According to r²SCAN, a (100) slab of orthorhombic Ga5Co2La (No. 71) (slab thickness = 4.0 Å) has a work function of 3.9 eV.
At the SevenNet-l3i5 (machine-learned potential) level, tetragonal Ni4GdAs2 (No. 136) (remark: without LO-TO splitting) shows a top optical phonon of 247 cm-1.
At the GGA-PBEsol level, tetragonal Cu3TmBa2O6 (No. 123) shows a calculated band gap of 0.0 eV.
According to HSE, a (100) slab of tetragonal CoZrHfSi2 (No. 119) (slab thickness = 5.7 Å) (remark: doubtful: it includes the strain energy of another functional's geometry) has a surface energy of 1.8 J/m2.
According to r2SCAN+D3(BJ), the point defect Te_Ca^× (site 2 of 2) in monoclinic Ca3Sb2S4Te2 (No. 12) (33-atom cell, chemical potentials of the pure elements) has a defect formation energy of 6.1 eV.
According to GGA-PBEsol, the point defect N_C in hexagonal V4C2PS (No. 187) (substituted fraction x = 1/8) has a substitution energy of -1.0 eV.
At the DD-r2SCANH level, monoclinic MnGeCl4 (No. 12) shows a calculated widest gap near the Fermi level of 4.737 eV, a calculated gap between filled and empty levels of 4.737 eV and a largest spin moment on one atom of 4.642 μB.
At the HSE03 level, In substituting for Al in A15 Mo3Al (Pm-3n) (1 in 8) shows a density of states within about 0.4 eV of the Fermi level of 0.390 states/eV per atom.
According to r²SCAN, the (001) surface of Mn2Pt6Ni (Fmmm) (5.8 Å film) (remark: not the ground state) has a surface energy of 2.1 J/m2.
At the r2SCAN+D3(BJ)-ATM level, the point defect Zn_Mg^× in monoclinic Zn4Mg (No. 12) (in the zinc-rich limit, using a cell of 30 atoms) shows a defect formation energy of 0.3 eV.
According to HSE12s, rhombohedral In4ZnP4S (No. 160) has a calculated band gap of 1.4 eV.
According to HSE, RbCa2Cl5 (Immm) has a volume of 28 Å³/atom.